Computed values

Q: What does r2SCAN give for Al self-diffusion along the Σ13 (510)[001] symmetric tilt grain boundary in fcc Al (remark: this method missed its lab check)?
A: The Al monovacancy formation energy is 0.27 eV and the formation energy of the Al self-interstitial atom (SIA) is 0.18 eV.